Formula	Symmetry	Method	Bulk elastic modulus [GPa]
La4Zn4Si3Ge	Imm2	DFT-r2SCAN	80